DFT results

Q: What does DFT-r2SCAN give for Si on C's site near the interface of SiO2 on the polar faces of 4H-SiC (model 3) (0.5 Å into the 4H-SiC from interface 2, the C face, (000-1), of 4H-SiC against SiO2, at a site bonded to 4 Si) (remark: one site in one model; one charge is only metastable; includes a wider rearrangement of the stack; not converged with the cell's size; the same calculation in HSE06 missed its lab check)?
A: The +2/+1 CTL referenced to the 4H-SiC VBM is -0.95 eV.